rev-vdW-DF2 run on atomic Cl adsorbed on Si-terminated MnP-type RhSi(011) (axes b < a < c) precovered with 4.4 CH2CHCH2 per nm², 1.58 nm² cell (remark: the layer rearranges into a higher form than its reference, and a lower one may exist) finished: d_min(Cl–Si), adsorbate Cl to surface Si = 2.15 angstrom
r2SCAN on r2SCAN+rVV10 geometries run on pristine Si₀.₅Ge₀.₅(100) with buckled dimers in a p(2×2) arrangement, O atom (bonded to C, and to Si of the surface) of intact adsorbed acetylacetone (enol), coverage 0.82 per nm² (remark: one random arrangement of the alloy) finished: atoms-in-molecules (AIM) charge on O in the ground state = -1.40 e, Bader charge on core-ionised O, counting the hole's positive charge = -0.83 e, increase in the adsorbate's Bader electron population with the core hole (an overestimate of the charge transfer) = 0.25
LAK on r2SCAN geometries run on In-Ga-Zn oxide (amorphous, 3:2:1 metal atomic ratio), O atom (bonded to 1 In, 1 Ga and 1 Zn; 2.59 Å from the defect) at interstitial H (charge -1; as a hydroxyl; nearest metals Ga at 2.4 Å, In at 2.8 Å, Zn at 2.9 Å, Zn at 3.0 Å and Ga at 3.6 Å) (remark: such values missed their lab check; a learned potential made the glass; it may ionize in a larger cell; metals trap two of the electrons, and in HSE06 such forms are almost never as stable as charge +1; includes a lasting rearrangement of the glass) finished: nuclear quadrupole coupling constant C_Q of ¹⁷O = 4.15 MHz
HSE06 run on interstitial O near the interface of amorphous ZrO2 on amorphous Al2O3, 1.5 Å into the amorphous Al2O3 from interface 1, bonded to 1 Al + 3 Zr at charge +2, bonded to 3 Al + 1 Zr at charge -2 (remark: one site in one model; shallow levels aren't counted; includes a wider rearrangement of the stack; the defect moves or rebonds away from this site; its depth differs with its charge) finished: energetically favored charge state with the Fermi level at the top of the valence band of amorphous ZrO₂ = 2 e, charge state of lowest formation energy at the conduction band minimum of amorphous ZrO₂ = -2 e
RPBE + transition-state theory with a kT/h prefactor run on O vacancy in the interfacial region of orthorhombic Hf₀.₅Zr₀.₅O₂(100) on amorphous SiO₂, 0.3 Å into the orthorhombic Hf0.5Zr0.5O2 from interface 2, total charge 0, reaction: the O vacancy + H2 → 2 H on its cations (remark: one path at one site in one model; may include a change elsewhere in the stack; not checked against measurements) finished: base-10 logarithm of the zero-point-corrected forward rate in s⁻¹ at 125 °C = -6.9, base-10 logarithm of the zero-point-corrected forward rate in s⁻¹ at 400 °C = 1.4, common logarithm of the zero-point-corrected back-reaction rate in s⁻¹ at 125 °C = -1.4, common logarithm of the zero-point-corrected back-reaction rate in s⁻¹ at 400 °C = 4.7
r2SCAN on PBEsol geometries run on WC (space group P-6m2), randomly placed Ti atoms on W sites, 2.9 per 100 lattice sites, or 6% of the W sites finished: approximate percentage of the projected density of states at E_F on W atoms = 77 %, approximate percentage of the projected density of states at E_F on C atoms = 14 %, approximate percentage of the projected density of states at E_F on Ti atoms = 9 %
r2SCAN+rVV10 on rescaled rev-vdW-DF2 geometries run on Sn substituting for one Si atom at a depth of 2.6 Å in Si/Ti-terminated Ti₅Si₃(0001) (remark: the same calculation in rev-vdW-DF2 missed its lab check on pure metals; the slab may have a lower magnetic state) finished: impurity formation energy E_form for Sn in place of Si, relative to the elemental solids α-Sn and Si = 1.45 eV, E_seg (vs. equivalent site 5.1 Å deep, negative when this site is preferred) = -0.04 eV
r2SCAN on r2SCAN+rVV10 geometries run on adsorbate-free Cu (111) facet, surface Cu atom (bonded to H and 9 Cu, and to N of the adsorbate; 0.2 Å above the adsorbate-free surface's top heavy atom) beside the adsorbed product of the step N2H4 → NHNH2* + H* (N2H4 dissociates at a bond to H), coverage 1.14 per nm² (remark: the product may have lower forms) finished: atoms-in-molecules (AIM) charge on Cu in the ground state = 0.26 e, Bader charge on core-ionised Cu, counting the hole's positive charge = 0.76 e
optB88-vdW//rev-vdW-DF2 run on splitting of Rh(CH₂CHCH₂)(CH₂CHCH)* into co-products Rh(CH₂CHCH₂)* and CH₂CHCH* on the (100) face of rhodium (remark: the same calculation in rev-vdW-DF2 missed its lab check) finished: reaction barrier measured from the adsorbed reactant = 0.20 eV
G0W0@ωB97X-D3(BJ)//ωB97X-D3(BJ) run on gaseous Ru(EtCp), name: (ethylcyclopentadienyl)ruthenium (remark: not checked against measurements) finished: binding energy of occupied level 7, counted from the highest, with levels of like energy grouped = 9.2 eV, binding energy of occupied level 8, counted from the highest, with levels of like energy grouped = 9.6 eV, binding energy of occupied level 9, counted from the highest, with levels of like energy grouped = 12.0 eV, binding energy of occupied level 10, counted from the highest, with levels of like energy grouped = 12.1 eV, binding energy of occupied level 11, counted from the highest, with levels of like energy grouped = 12.2 eV, binding energy of occupied level 12, counted from the highest, with levels of like energy grouped = 13.1 eV
DD-PBE0 on HSE06 geometries run on h-boron nitride (space group P6₃/mmc), Al–vacancy defect pair (Al_B–V_N), at the measured lattice, charge 0, spin 1/2, about C2 symmetry, nucleus: N with 3 B at 1.45 Å, 3.13 Å from the atom with the most spin, mean of 2 alike finished: ¹⁴N isotropic hyperfine coupling constant = 1.78 MHz, axial part b of the ¹⁴N hyperfine interaction (A∥ = a_iso + 2b) = 0.53 MHz, ¹⁴N nuclear quadrupole coupling constant = -0.09 MHz, N↑ − N↓ in the atom's Voronoi cell = 0.010 electrons
r2SCAN run on amorphous InZnO_x (In/Zn = 1/5), O atom (bonded to 4 Zn; 3.96 Å from the defect) at interstitial H (charge +1; as a hydroxyl; nearest metals Zn at 2.2 Å, Zn at 2.4 Å, Zn at 2.6 Å, Zn at 2.7 Å and In at 2.8 Å) (remark: such values missed their lab check; a learned potential made the glass) finished: nuclear quadrupole coupling constant C_Q of ¹⁷O = -1.55 MHz, η_Q = 0.88
r2SCAN+rVV10 run on unsupported 6-cation-layer slab model of the rutile (P42/mnm) TiO₂ (110) surface, 2×1 cell, bare, doped with 1 Mg for Ti and 1 O vacancy per 38 Å² cell, dopants in the middle layers (remark: not checked against measurements) finished: average effective coordination number of Mg = 4.9, mean Mg bond distance = 1.971 angstrom, average net Bader charge per Mg atom = 1.68 e, minimum distance r_min from Mg to the O vacancy site = 2.02 angstrom, average change in host bond vectors far from the dopant sites = 0.02 angstrom
r2SCAN on r2SCAN+rVV10 geometries run on clean anatase TiO₂(101), reacted SiCl4 (split into Cl3Si (on O and Ti) and Cl (on Ti)), coverage 0.86 per nm² (remark: other products may be lower) finished: ΔVL on adsorption with respect to the adsorbate-free substrate = 0.18 eV
HSE06 run on O vacancy with added NH near the interface of Al2SiO5 on GaN(0001), 0.8 Å into the amorphous Al2SiO5 from interface 1, the Ga face, (0001), of GaN against Al2SiO5 (remark: one site in one model; a lower structure may be missing; not checked against measurements) finished: ΔE_pass vs. N₂ and H₂ molecules, Fermi level at the GaN midgap (exothermic < 0) = -0.32 eV, passivation reaction energy (negative if exothermic) from NH3, releasing H2 (Fermi level at mid-gap of GaN) = 0.79 eV
RPBE ΔSCF on r2SCAN+rVV10 geometries run on adsorbate-free Pt (111) facet, C atom (in C11H10Co2O5; bonded to H, C and Co, and to Pt of the surface) of the adsorbed product of the step CCTBA → CO* + C11H10Co2O5* (CCTBA dissociates at its Co-C bond), coverage 0.94 per nm² (remark: not checked against measurements; the program warned about the relaxation's electronic state; the product may have lower forms) finished: core-level C 1s binding-energy shift (relative to C bonded to H, C and 2 Co in gaseous CCTBA, after adding the adsorbate-free surface's work function) = -1.01 eV
DD-RSH-CAM run on ferroelectric lithium niobate, W interstitial (remark: a lower state may be missing; spin-orbit coupling matters here, and is left out; less sure for a partly filled d or f shell; the guest may have taken a host atom's site; this method missed its lab check) finished: trap depth E_c − E_t (+1/0) = 1.22 eV
binary-encounter-Bethe (BEB) theory on G0W0 levels//ωB97X-D3(BJ) run on gaseous BCl2(NSi2H6), name: dichloro(disilylamino)borane (remark: not checked against measurements) finished: incident electron energy at maximum ionization cross section = 68 eV
r2SCAN+rVV10 run on α-cristobalite SiO2(101) with 4.9 single silanols per nm², etch step (*O)SiF2(CH3) + HF(g) + NH3(g) → *OH + NH3(g) + SiF3(CH3)(g) (HF breaking the last Si-O back bond, with NH3 as the proton's relay), 1.63 nm² cell (remark: the saddle covers only a later part of the step) finished: theoretical HOMO–LUMO gap of the thin slab at the transition state, including surface states = 6.26 eV
r2SCAN+rVV10 run on pristine (110) facet of InP, reaction SbH3(g) → SbH2* + H* (dissociative adsorption; SbH2 goes to the In atom and H to the P atom) at two bonded surface atoms (bare In and bare P), 1.47 nm² cell finished: zero-point vibrational energy (ZPVE) correction to the barrier from the adsorbed state = -0.09 eV, ΔZPE‡ relative to the separated reactants = -0.04 eV, vibrational zero-point contribution to the adsorption energy ΔE_ads in the pre-reaction complex = 0.05 eV, zero-point correction to the reaction energy from the separated reactants to the product = 0.06 eV
ωB97M-V/C-PCM//B3LYP-D4 run on reaction of HF with Si(OH)F₂–OSiH₃ (model compound for SiO₂) that cleaves the Si–O linkage in aqueous solution, 1 further explicit water, etchant at 1 mol/L, associative path (remark: this method missed its lab check; a structure keeps a stray imaginary mode) finished: ΔG_TS4 relative to the sum of the isolated reactants (Si-O scission, T = 25 °C) = 29.6 kJ/mol
HISS run on molecular N₂ at an interstitial site in a-In₂O₃, at a site beside a void where it rests at charge 0 as an N2 molecule, with N bonded to no metal, and N bonded to In at 2.53 Å, In at 2.64 Å, Fermi level at the conduction band minimum, against N2 gas (remark: a learned potential made the glass; not checked against measurements; without dispersion; one site in one model; includes a lasting rearrangement of the glass) finished: E_form, charge state 0 = 1.39 eV
DD-PBE0 + transition-state theory with r2SCAN prefactors run on a-Sn-Zn-O (Sn:Zn = 1:2) containing an H_i defect, mean over sites (remark: a learned potential made the glass; not checked against measurements; leaves out hops that are too fast for the theory, which lowers the mean) finished: log10 proton-transfer rate constant (s⁻¹) at 100 °C, O–H···O → O···H–O, lowest-barrier hop, q = +1 = 5.4, log10 proton-transfer rate constant (s⁻¹) at 250 °C, O–H···O → O···H–O, lowest-barrier hop, q = +1 = 7.6, log10 proton-transfer rate constant (s⁻¹) at 400 °C, O–H···O → O···H–O, lowest-barrier hop, q = +1 = 8.7
LC-ωPBE-D3(BJ)/SMD//B3LYP-D4 run on OH⁻-induced splitting of InF₂(H₂O)-OIn(OH)₂(H₂O) (In₂O₃ model cluster) at its In–O bond under aqueous conditions, 3 further explicit waters, etchant at 1 mol/L, hydrolysis (remark: this method missed its lab check; the change with temperature is unreliable; the metal has fewer neighbors than in many solids, so may react far more easily than its film; the metal may hold too few waters; ωB97M-V's barriers on metals are below measured ones; forms with a further bridge, which can be much lower, were left out) finished: log10 of the reaction rate per bond in 1/s from the Eyring equation at 80 °C with 1 M etchant = 8.4
ωB97M-V//ωB97X-D3(BJ) run on prereaction complex for gas-phase formation of Ta(CH₃S)Br₄ and HBr from TaBr₅ and CH₃SH by protonolysis, singlet (remark: not checked against measurements) finished: ΔH(298 K) relative to separated reactants = -73.6 kJ/mol
PBEsol on HSE06 geometries run on beta-gallium oxide, C–Si defect pair (C_O–Si_Ga), charge 0, spin 1/2, on the Ga site with 4 O at a mean 1.84 Å and the O site with 3 Ga at a mean 1.87 Å, about C1 symmetry, nucleus: O with 3 Ga at 1.85 to 1.93 Å, 2.76 Å from the atom with the most spin finished: ¹⁷O isotropic hyperfine coupling constant = -26.4 MHz, anisotropic ¹⁷O hyperfine coupling constant b (A∥ = a + 2b) = -8.42 MHz, nuclear quadrupole coupling constant of ¹⁷O = 6.24 MHz, N↑ − N↓ in the atom's Voronoi cell = 0.058 electrons
RPBE//r2SCAN+rVV10 run on F-adsorbed Si(111) (θ = 19.5 F/nm², clean starting surface: 2×2 with adatoms and rest atoms), 1.53 nm² cell (remark: a rebuilt layer, which a real surface needn't reach; r2SCAN+rVV10 missed its lab check on level shifts) finished: vacuum level offset between the modified and unmodified surfaces (modified minus unmodified), referenced to the bulk-like region of the slab = 1.19 eV
RPBE//rev-vdW-DF2 run on RuF* on CsCl-structured RuSi(110), Ru/Si-terminated, precovered with 4.1 F nm⁻², 0.97 nm² cell (remark: the same calculation in rev-vdW-DF2 missed its lab check on clean surfaces) finished: E_f [reference phases: Ru(s), HF(g), H₂(g)] = 0.84 eV, change in adsorption energy relative to the clean surface (positive = weaker binding) = -0.01 eV
harmonic transition-state theory on r2SCAN+rVV10//rev-vdW-DF2 run on reaction AlH2(iPr-amd)* → AlH2* + iPr-amd* on Al-terminated NiAl(100), iPr-amd: N,N'-diisopropylacetamidinate (remark: the same calculation in rev-vdW-DF2 missed its lab check on barriers; the barrier may be far too high, as the path may not begin at the reactant's lowest pose) finished: log10(k_f/s⁻¹) at 200 °C = 5.8, log10(k_f/s⁻¹) at 300 °C = 7.2, log10(k_f/s⁻¹) at 400 °C = 8.2, log10(k_rev/s⁻¹) at 300 °C, per site at unit coverages = 4.0, log10 γ at 300 °C, γ = reaction probability per gas-surface collision = 0.0
harmonic transition-state theory on r2SCAN+rVV10//rev-vdW-DF2 run on the reaction MoO2(acac)2* → MoO2(CH3C(O)CC(CH3)O)(acac)* + H* on Mo(110) precovered with 4.6 H per nm², 1.75 nm² cell, acac: acetylacetonate (remark: the same calculation in rev-vdW-DF2 missed its lab check on clean surfaces' barriers; an adsorbed state may be short-lived; may be too fast, as any rise to the separated fragments isn't counted) finished: log10(k_f/s⁻¹) at 200 °C = 6.4, log10(k_f/s⁻¹) at 300 °C = 7.6, log10(k_f/s⁻¹) at 400 °C = 8.4
rev-vdW-DF2 run on Al(CH₃CH(CH₂)CH₃)3/RuAl(110) (Al/Ru-terminated) (remark: this method missed its lab check on binding energies) finished: harmonic Gibbs free energy of adsorption at 10 Pa and 200 °C = -1.19 eV, harmonic Gibbs free energy of adsorption at 10 Pa and 300 °C = -0.86 eV, harmonic Gibbs free energy of adsorption at 10 Pa and 400 °C = -0.53 eV
r2SCAN+rVV10 run on one Pb atom on free-standing monolayer 1H-MoS2 with O in place of both S atoms of one column, at the transition state for passing through finished: ΔE_def(sheet) = 7.92 eV